Calculated properties

Within revPBE, ordered CdS0.5Se0.5 (P4/mmm, tetragonal) (remark: doubtful) is found to have a density of states within about 0.2 eV of the Fermi level of 0.086 states/eV per atom. Within TPSS, Mn6InGaC2 (P4/mmm, tetragonal) (under biaxial strain of +1.5% in the (001) plane) is found to have a density of states within about 0.2 eV of the Fermi level of 0.934 states/eV per atom, a spin polarisation near the Fermi level of -30.17 % and a largest spin moment on one atom of 2.641 μB. Within r2SCAN+rVV10, C40 NbSi2 (P6_422, hexagonal) is found to have a density of states within about 0.2 eV of the Fermi level of 0.364 states/eV per atom. Within LDA, KTiSe2 (R3m) is found to have a density of states within about 0.2 eV of the Fermi level of 0.573 states/eV per atom, a mean Fermi velocity of 2.189 10⁵ m/s, a spin polarisation near the Fermi level of 31.17 % and a largest spin moment on one atom of 0.738 μB. Within PBE, Ru2IrNi (P2/m) (at 5 GPa) is found to have a density of states within about 0.2 eV of the Fermi level of 1.262 states/eV per atom and a mean Fermi velocity of 3.783 10⁵ m/s. Cr3Ge (Pm-3n) (+1% biaxial strain in the (001) plane) was studied in PBE, where its density of states within about 0.2 eV of the Fermi level equals 0.799 states/eV per atom, its energy relative to the unstrained cell equals 3.068 meV/atom and its mean in-plane stress, positive in tension equals 4.623 GPa. Within PW91, C15 HfW2 (Fd-3m, cubic) is found to have a density of states within about 0.2 eV of the Fermi level of 0.418 states/eV per atom. NbWS3Se (P3m1, trigonal) was studied in optB88-vdW, where its density of states within about 0.2 eV of the Fermi level equals 0.459 states/eV per atom. Within r2SCAN, Sr2SnNbO6 (P4/mmm, tetragonal) (under an applied pressure of 9 GPa) is found to have a density of states within about 0.2 eV of the Fermi level of 0.307 states/eV per atom. 1T-LiTiS2 (P-3m1) was studied in r2SCAN, where its density of states within about 0.2 eV of the Fermi level equals 0.487 states/eV per atom and its mean Fermi velocity equals 3.876 10⁵ m/s. HfTi3Si2Ge2 (Pm, monoclinic) (under biaxial strain of -2.25% in the (001) plane) was studied in r2SCAN, where its density of states within about 0.2 eV of the Fermi level equals 0.307 states/eV per atom, its energy relative to the unstrained cell equals 14.33 meV/atom and its mean in-plane stress, positive in tension equals -6.345 GPa. TiCd (P4/nmm) was studied in r2SCAN, where its density of states within about 0.2 eV of the Fermi level equals 0.554 states/eV per atom and its mean Fermi velocity equals 3.858 10⁵ m/s. MnFe2Co (Pmmm, orthorhombic) (ε = -2.25% along [100], all other strain components zero) was studied in PBE, where its density of states within about 0.2 eV of the Fermi level equals 0.913 states/eV per atom, its mean Fermi velocity equals 2.684 10⁵ m/s, its spin polarisation near the Fermi level equals 56.10 %, its largest spin moment on one atom equals 2.473 μB, its energy relative to the unstrained cell equals 5.258 meV/atom and its uniaxial stress, positive in tension equals -6.934 GPa. B2 AuZn (Pm-3m) (at 4 GPa) was studied in PBEsol, where its density of states within about 0.2 eV of the Fermi level equals 0.228 states/eV per atom, its mean Fermi velocity equals 14.85 10⁵ m/s and its melting point equals 991.7 K. Experimentally, AuZn (Pm-3m) at ambient pressure has a melting point of 744 °C. Within vdW-DF-cx, Fe6PtCu (P4/mmm) is found to have a density of states within about 0.2 eV of the Fermi level of 1.177 states/eV per atom, a spin polarisation near the Fermi level of -28.64 % and a largest spin moment on one atom of 2.492 μB. Within PBEsol, Cr (Im-3m) is found to have a density of states within about 0.2 eV of the Fermi level of 0.688 states/eV per atom, a mean Fermi velocity of 5.371 10⁵ m/s, a shear modulus (Hill average) of 130.6 GPa, a Young's modulus (Hill average) of 339.9 GPa, an elastic constant C11 of 533.3 GPa and an elastic constant C12 of 160.6 GPa. Experimentally, it has a shear modulus of 115.3 GPa (bcc), a Young's modulus of 279 GPa (bcc), a C11 of 348 GPa (bcc) and a C12 of 67.8 GPa (bcc, single crystal, 298 K, adiabatic).